DFT results

With transition-state theory on rev-vdW-DF2//r2SCAN+rVV10, we obtain for the reaction Ru(cymene)(chd) → Ru(cymene)* + chd* (Ru(cymene)(chd) = (1,3-cyclohexadiene)(p-cymene)ruthenium) at a full inhibitor layer of acetylacetone (enol) (bound by Hacac → C5H7O2* + ½ H2; 3.4 per nm²) on bare TiN(100) surface (10 Pa gas pressure, 1.78 nm² cell) (remark: not checked against measurements; a surface atom is drawn up, over an unknown barrier; from a constrained structure, not a true saddle; its electronic state is in doubt; with estimated vibrations) a log10(k/s⁻¹) from the adsorbed state at 250 °C of -56.3.
With transition-state theory on rev-vdW-DF2//r2SCAN+rVV10, we obtain for the reaction MoCl5 → MoCl5* (between the inhibitors) at a full inhibitor layer of FC6H4NH2 (bound by FC6H4NH2 → C6H5NF* + ½ H2; 2.7 per nm²) on bare W(110) slab (10 Pa gas pressure, 1.48 nm² cell) (remark: not checked against measurements; each molecule is taken to wait as the bound ion; from a constrained structure, not a true saddle; the inhibitors move aside, over an unknown barrier; the top may be a constrained point on the way into the layer; with estimated vibrations) a log10 of the probability of reaction per gas-surface collision at 400 °C of -8.9.